DFT results

Formula & Case & Functional & Remark & Result \\
\hline
Cl on O's site in amorphous InGaZnO4 (cooled at 3 K/ps) & at an O site originally bonded to Zn at 1.99 Å, In at 2.03 Å, In at 2.05 Å & HSE06 hybrid DFT & a learned potential made the glass; not checked against measurements; one site in one model; includes a lasting rearrangement of the glass & charge-state transition level (+1/-1) under the CBM -0.70 eV \\
W monomer on Ir(100) & - & DFT (PBEsol) & the same calculation in r2SCAN+rVV10 missed its lab check on barriers & minimum activation energy for surface diffusion by hopping 1.690 eV; activation energy for adatom exchange with a surface atom 1.100 eV \\
0.25 ML O(hcp)/Ru(0001)-(2×2) & C atom (in C4F5; bonded to F and 2 C, and to Ru of the surface; one of 2 alike) of reacted hexafluorobutadiene (split into F (on Ru) and C4F5 (on O and Ru)), adsorption density 0.99 nm⁻² & r²SCAN ΔSCF on r²SCAN+rVV10 geometries & not checked against measurements; other products may be lower & core-level C 1s binding-energy shift (relative to C bonded to 2 C and F in gaseous C4F6, after adding the adsorbate-free surface's work function) -3.61 eV; initial-state part of the C 1s shift (relative to C bonded to 2 C and F in gaseous C4F6, after adding the adsorbate-free surface's work function) -0.15 eV; final-state (screening) part of the C 1s shift (relative to C bonded to 2 C and F in gaseous C4F6, after adding the adsorbate-free surface's work function) -3.46 eV \\
monoclinic P21/c Hf$_{0.5}$Zr$_{0.5}$O$_{2}$ co-doped with Al (6.25%) and Ta (6.25%) on the cation sublattice & fully relaxed, single Hf$_{14}$Zr$_{14}$Al$_{2}$Ta$_{2}$O$_{64}$ SQS & DFT-LDA & not checked against measurements & shortest lattice parameter of the pseudocubic cell 5.040 Å; middle pseudocubic lattice parameter 5.109 Å; pseudocubic long-axis length 5.227 Å \\
the reaction CH3CH(CH3)NC(CH3)NC(CH2)CH2* → CH3C(CH3)NC(CH3)NC(CH2)CH2* + H* on Cu(111) & - & harmonic transition-state theory on RPBE//rev-vdW-DF2 & - & log10 of the forward rate constant in s⁻¹ at 200 °C 1.2; log10 of the forward rate constant in s⁻¹ at 300 °C 3.3; log10 of the forward rate constant in s⁻¹ at 400 °C 4.8; common logarithm of the rate constant of the back reaction in s⁻¹ per site, at 300 °C and unit coverages 4.1 \\
adsorption structure of SiCl$_{4}$ on bare, non-hydroxylated α-Al$_{2}$O$_{3}$(0001) & coverage 0.73 per nm², reacted: split into SiCl3 (on Al and O) and Cl (on Al), 1 Si-Cl bond opened & rev-vdW-DF2//r²SCAN+rVV10 & not checked against measurements; other products may be lower & ΔE$_{ads}$, reactive, from the gas phase (exothermic < 0) -1.97 eV \\
thermal ALD of RuAl on Al-terminated RuAl(100) from Ru(chd)(CO)3, then Al(C2H5)3 & doses: 10 Pa for 2 s then 100 Pa for 10 s, with 5 s purges, chd: 1,3-cyclohexadiene & a mean-field microkinetic model on RPBE//rev-vdW-DF2 (worse than guessing on published processes) & this model missed its lab check; growth from the precursor alone may be false; the model has no sink for the precursor's carbon, so any that stays limits growth; no growth of RuAl; that may be false, as this functional puts deposition too far uphill; not yet steady & net Al deposition per ALD cycle at 400 °C 0.0092 atoms/nm²; net Ru deposition per ALD cycle at 400 °C 0.00 atoms/nm² \\
Al–amidinate cleavage in adsorbed [MeC(NMe)2]AlCl yielding surface-bound AlCl and MeC(NMe)2 fragments on Al/Co-terminated CoAl(110) & Me-amd: N,N'-dimethylacetamidinate & r²SCAN+rVV10//rev-vdW-DF2 & the same calculation in rev-vdW-DF2 missed its lab check; the slab's lower magnetic state isn't used & intrinsic activation energy of the surface step, from the adsorbed reactant 0.19 eV \\
non-crystalline Si$_{4}$O$_{5}$N$_{2}$ & reaction Si-N + HF → Si-F + H-N of one molecule with one Si-N bond, for one 1.62 Å Si–N bond chosen for its low-energy transition state, attacked Si coordinated by 4 N, leaving N by 2 Si, Si–N–Si angle 142° & PBE0-D3(BJ) on r²SCAN+rVV10 geometries & the same calculation in r2SCAN+rVV10 missed its lab check on reaction energies; a learned potential made the glass; the attacked bond doesn't fully break & overall reaction energy from the free gas molecule and guest-free glass to the product (negative if downhill) -1.50 eV \\
substitutional fluorine impurity (F_O) in amorphous In-Ga-Zn-O of composition In:Ga:Zn = 2:3:1 & on a host O site, original nearest neighbours Ga (1.86 Å), Ga (1.87 Å) and In (2.30 Å) & DD-PBE0 & a learned potential made the glass; not checked against measurements; one site in one model & reaction energy E$_{r}$ for occupying the vacant O site from ½F$_{2}$ (charge state going from 0 to +1, electron chemical potential at the CBM, negative if downhill) -4.10 eV; reaction energy E$_{r}$ for occupying the vacant O site from ½F$_{2}$ (charge state going from +2 to +1, electron chemical potential at the CBM, negative if downhill) -5.14 eV \\
transition state (TS) of Si(CH$_{3}$)$_{3}$(OCH$_{3}$)(g) + Si(CH$_{3}$)(OSiH$_{3}$)$_{3}$(g) → Si(CH$_{3}$)$_{4}$(g) + Si(OCH$_{3}$)(OSiH$_{3}$)$_{3}$(g) & singlet path; second reactant: a molecular model of a methyl; surface modeled: a low-k organosilicate & ωB97X-D3(BJ) & - & bond-forming Si···O distance 1.77 Å; Mayer bond order of the developing silicon–oxygen bond 0.79 \\
Hf(NEtMe)4 adsorbed on fluorinated monoclinic ZrO2(-111), with 18.0 F per nm² & undissociated, 0.75 molecules/nm² & ωB97M-V//r²SCAN+rVV10 & not checked against measurements; partly dissociated, with a bond stretched by over 18%; the surface is metastable, as it has a lower form; a bond of the surface opens & binding energy to the surface (negative if bound) -1.68 eV \\